formula, symmetry, system, lab value, theory, result
GeO2, "C222_1, orthorhombic", "(001) biaxial strain, ε = -2%", "unstrained GeO2 (rutile, P42/mnm): optical gap 5.35 eV (direct-allowed transition)", DFT (PBEsol), computed energy gap 3.47 eV
Li2PtC2, "P-3m1, trigonal", -, -, DFT (PBE), single-crystal elastic constant C44 11.40 GPa; Poisson's ratio ν_H in the Hill approximation 0.302
CaZn5O6, P-4m2, -, -, SevenNet-l3i5 (machine-learned potential), volume 13.2 Å³ per atom
rock-salt NaCl, Fm-3m, -, "band gap 9.0 eV (approximate, optical absorption)", GW (G₀W₀@PBE), computed minimum vertical band gap 7.840 eV